DFT results

At the r²SCAN+rVV10 with HSE06 band edges level, an I substitutional on Se in Ge4SeS3 (P-1, No. 2) (chemically ordered alloy, elemental reservoirs (Δμi = 0 for all species)) (remark: not checked against measurements) shows an energy of defect formation with the Fermi level at the gap centre of 1.09 eV and a lowest-formation-energy charge state at midgap of 1 e.
At the HSE06-D3(BJ)//r²SCAN+rVV10 level, the etch step (*N)3Si(NH2) + HF(g) + HF(g) → (*N)3SiF + HF(g) + NH3(g) (HF replacing NH2, with a second HF as the proton's relay) on amorphous Si3N4 with 4.3 NH2 and 4.3 NH per nm² (site with one Si atom initially bonded to four N atoms (1.73, 1.73, 1.79, 1.79 Å), 1.16 nm² surface cell) (remark: r2SCAN+rVV10 missed its lab check on barriers; a higher saddle may lie on the way; its edge-sharing tetrahedra may be unusually reactive; one patch of a glass that a learned potential made; one site of one small amorphous model; the saddle covers only a later part of the step; the surface is metastable, as it has a lower form) shows an Ea from the adsorbed state of 0.81 eV, an energy of the transition state relative to the isolated reactants of -0.95 eV and an overall activation barrier including product desorption (maximum energy increase from any state to a subsequent one) of 0.94 eV.
According to DD-PBE0 on HSE06 geometries, an interstitial F atom neighboring a Zr substitutional on In in c-In2O3 (charge +1, spin 1/2, on the In site with 6 O at a mean 2.19 Å, about C1 symmetry, nucleus: In with 6 O at 2.11 to 2.33 Å, 2.33 Å from the atom with the most spin) (remark: a lower, rearranged state exists; the isotropic part lacks core polarization) has an A_iso(¹¹⁵In) of -38.0 MHz and a ¹¹⁵In dipolar hyperfine coupling T (A∥ = A_iso + 2T) of -1.29 MHz.
According to hybrid DFT (HSE06), O-deficient site (V_O) with added S close to the a-HfO2/a-InGaZnO4 interface (0.0 Å into the a-HfO2 from interface 1) (remark: one site in one model; the passivant doesn't stay bonded at the defect) has a M_tot (spin) for charge state +5 of 1 μ_B, a nearest-neighbor distance of the S atom, to O, charge state +5 of 1.505 angstrom, an IAO charge of the S atom, charge state +5 of 1.23 e and a maximum on-site spin moment from Hirshfeld partitioning, on S, charge state +5 of 0.49 μ_B.